First-principles data

[r2SCAN+rVV10] Cl/Cu(100) with 3.9 Cl atoms nm⁻² adsorbed on the originally clean surface, 1.01 nm² cell (remark: from a provisional projection): mean ICOHP for Cl-Cu pairs where the added Cl binds to 4 Cu = -0.93 eV, mean BO(Cl–Cu) by ICOBI, added Cl bonded to 4 Cu = 0.12
[transition-state theory on ωB97M-V//r2SCAN+rVV10] amorphous Si3N4 with surface densities of 4.3 NH2 and 4.3 NH per nm², reaction [C4H10O3Si]H* + HfCp(NMe2)3 → [C4H10O3Si]Hf(C5H5)(NMe2)2* + HNMe2 (HfCp(NMe2)3 = (cyclopentadienyl)tris(dimethylamido)hafnium) at a full inhibitor layer of butyltrihydroxysilane (bound by Si(nBu)(OH)3 + NH2* → SiC4H11O3* + NH3; 3.4 per nm²), 1.16 nm² cell, gas at 10 Pa (remark: not checked against measurements; an unconfirmed saddle; its edge-sharing tetrahedra may be unusually reactive; one patch of a glass that a learned potential made; the slab has a lower form; with estimated vibrations): Arrhenius activation energy at 250 °C, relative to the adsorbed state = 0.52 eV, log10 k_fwd (k_fwd in s⁻¹, adsorbed reactant) at 250 °C = 4.0, decadic logarithm of the reverse reaction rate constant, k in s⁻¹, at 250 °C = 6.8, log10 of the probability of reaction per gas-surface collision at 250 °C = -7.6
[ωB97M(2) with measured sublimation enthalpies and rev-vdW-DF2's formation energy of the solid] reaction 13 Al(CH3CH(CH2)CH3)3(g) + 3 TiCl4(g) → Ti3Al(s) + 12 Al(CH3CH(CH2)CH3)2Cl(g) + 15/2 CH3CH(CH3)CH3(g) + 15/2 CH3C(CH2)CH3(g) (remark: the same calculation in ωB97M-V missed its lab check): enthalpy of reaction at 298 K = -2.95 eV
[B2GP-PLYP-D3(BJ)//ωB97X-D3(BJ)] the gas-phase dissociative ionization e⁻ + SiCl(OEt) → SiCl⁺ + OEt + 2 e⁻ (remark: not checked against measurements; a structure keeps a stray imaginary mode): thermochemical threshold at 0 K = 12.08 eV